compound & space group & case & method & remark & ²⁵Mg Fermi contact term a_iso [MHz] & anisotropic ²⁵Mg hyperfine coupling constant b (A∥ = a + 2b) [MHz] \\
\hline
4H-silicon carbide & P6_3mc & Mg_Si–N_C complex, 4H polytype, charge 0, spin 1/2, on the hexagonal site of C and the quasi-cubic site of Si, about C1 symmetry, nucleus: Mg with 3 C at 2.06 to 2.18 Å and 1 N at 2.07 Å, part of the defect, 2.18 Å from the atom with the most spin & DD-PBE0 on HSE06 geometries & the isotropic part lacks core polarization & 5.74 & -3.19 \\
wurtzite AlN & P63mc & C on N's site next to Mg on Al's site, charge -1, spin 1/2, about C3v symmetry, nucleus: Mg with 3 N at 2.01 to 2.02 Å and 1 C at 2.16 Å, part of the defect, 2.16 Å from the atom with the most spin & hybrid DFT (HSE06) & the isotropic part lacks core polarization & -13.7 & -3.74 \\